Computed values

Q: What does PBE+D3 give for monoclinic indium gallium aluminum phosphide InGaAlP3 (Cm)?
A: The theoretical energy gap is 1.6 eV.